DFT results

Task: estimate the PBEsol result for MgZn3Ge4O12 (C2) (remark: doubtful).
Answer: hole eff. mass (directional harmonic avg.) 2.029 mₑ

Task: estimate the rVV10 result for InSbS4 (#12) (remark: doubtful).
Answer: hole eff. mass (directional harmonic avg.) 0.857 mₑ

Task: estimate the r2SCAN+D3(BJ) result for Ba3Sc2WO9 (#164).
Answer: hole eff. mass (directional harmonic avg.) 1.217 mₑ

Q: What does WC give for Ba2CdO3 (P-3m1)?
A: The hole eff. mass (directional harmonic avg.) is 0.936 mₑ.